Calculated properties

| formula | system | method | remark | result |
|---|---|---|---|---|
| silicon dangling bond with two Si neighbors and one O neighbor, near the interface between Si(001) and Al2O3 | 0.6 Å into the Si from interface 1, the upper (001) face of Si against Al2O3, total charge +1, reaction: Si-H + H in a bond of the channel → bare Si + H2 | r2SCAN + harmonic transition-state theory | one path at one site in one model; an end point may not be fully relaxed; more than one step, with one saddle converged; only H's modes are counted; no tunnelling; the same calculation in HSE06 missed its lab check | forward-rate isotope ratio, H over D, at T = 125 °C 2.2; forward-rate isotope ratio, H over D, at T = 400 °C 1.8 |
| oxygen atom at a regular site near the amorphous HfO2/amorphous InGaZn4O7 interface | 0.1 Å into the amorphous InGaZn4O7 from interface 2, total charge +1, reaction: O-H → H on another O, sought towards the channel's middle | r2SCAN + harmonic transition-state theory | one path at one site in one model; only H's modes are counted, with one too many at the saddle; no tunnelling; not checked against measurements | forward-rate isotope ratio, H over D, at T = 125 °C 1.9; forward-rate isotope ratio, H over D, at T = 400 °C 1.4; reverse H/D kinetic isotope effect at 125 °C 2.5; reverse H/D kinetic isotope effect at 400 °C 1.7 |
| Si2=N• dangling bond near the Si2N2O/Si(001) interface | 4.6 Å into the amorphous Si2N2O from interface 1, total charge 0, reaction: N-H → bare N + H on a nearby anion | r2SCAN + harmonic transition-state theory | one path at one site in one model; only H's modes are counted; no tunnelling; not checked against measurements | forward-rate isotope ratio, H over D, at T = 125 °C 3.4; forward-rate isotope ratio, H over D, at T = 400 °C 2.3; reverse H/D kinetic isotope effect at 125 °C 3.7; reverse H/D kinetic isotope effect at 400 °C 2.3 |
| a Si dangling bond (backed by two Si and one O) near the interface of SiO2 on Si(001) | 1.2 Å into the Si from interface 1, total charge 0, reaction: Si• + HF → Si-F + H | r2SCAN + harmonic transition-state theory | one path at one site in one model; the released atom ends up bonded, not free; more than one step, with one saddle converged; only H's modes are counted, with one too many at the saddle; no tunnelling; not checked against measurements | forward-rate isotope ratio, H over D, at T = 125 °C 4.3; forward-rate isotope ratio, H over D, at T = 400 °C 2.1; reverse H/D kinetic isotope effect at 125 °C 1.9; reverse H/D kinetic isotope effect at 400 °C 1.3 |
| a C dangling bond (backed by three Si, a C adatom over a second-layer C) near the interface of nitrided SiO2 on the polar faces of 4H-SiC | 0.5 Å into the amorphous SiO2 from interface 1, the Si face, (0001), of 4H-SiC against nitrided SiO2, total charge +1, reaction: C-H + H in a bond of the channel → bare C + H2 | r2SCAN + harmonic transition-state theory | one path at one site in one model; the bonds that change differ from those named; an end point may not be fully relaxed; more than one step, with one saddle converged; only H's modes are counted; no tunnelling; the same calculation in HSE06 missed its lab check | forward-rate isotope ratio, H over D, at T = 125 °C 3.3; forward-rate isotope ratio, H over D, at T = 400 °C 2.1 |
| O vacancy near the amorphous La2O3/amorphous SiO2 interface | 0.5 Å into the amorphous La2O3 from interface 1, total charge +1, reaction: H in the O vacancy → the vacancy + H on a nearby anion | r2SCAN + harmonic transition-state theory | one path at one site in one model; only H's modes are counted; no tunnelling; not checked against measurements | forward-rate isotope ratio, H over D, at T = 125 °C 2.3; forward-rate isotope ratio, H over D, at T = 400 °C 1.8; reverse H/D kinetic isotope effect at 125 °C 4.0; reverse H/D kinetic isotope effect at 400 °C 2.5 |
| dangling bond on an N atom bonded to two Si, near Si3N4/polar-GaN interfaces | 3.3 Å into the amorphous Si3N4 from interface 2, the N face, (000-1), of GaN against Si3N4, total charge 0, reaction: N-H → bare N + H on a nearby anion | r2SCAN + harmonic transition-state theory | one path at one site in one model; the reactants have a lower arrangement; only H's modes are counted; no tunnelling; not checked against measurements | forward-rate isotope ratio, H over D, at T = 125 °C 3.2; forward-rate isotope ratio, H over D, at T = 400 °C 2.1 |
| a Ge dangling bond (backed by two Ge and one O) near the interface of GeO2 on Ge(001) | 0.9 Å into the Ge from interface 1, total charge +1, reaction: Ge-H → bare Ge + H in a nearby bond | r2SCAN + harmonic transition-state theory | one path at one site in one model; more than one step, with one saddle converged; a carrier stays in the bands, so the reacting atoms have another charge; only H's modes are counted; no tunnelling; not checked against measurements | forward-rate isotope ratio, H over D, at T = 125 °C 2.0; forward-rate isotope ratio, H over D, at T = 400 °C 1.7; reverse H/D kinetic isotope effect at 125 °C 1.5; reverse H/D kinetic isotope effect at 400 °C 1.5 |